First-principles data

According to MACE-MPA-0 (machine-learned potential), Nb$_3$Ta$_2$N$_5$ (Cm) has a bulk elastic modulus of 406 GPa.